Calculated properties

With PET-MAD-S 1.6 (machine-learned potential), we obtain for Bi2ScS4I (C2/m) a bulk elastic modulus of 33 GPa. Calculations on Ti$_{2}$Ru$_{4}$Ni$_{2}$B (I4/mmm, tetragonal) with PBEsol yield a bulk elastic modulus of 256 GPa.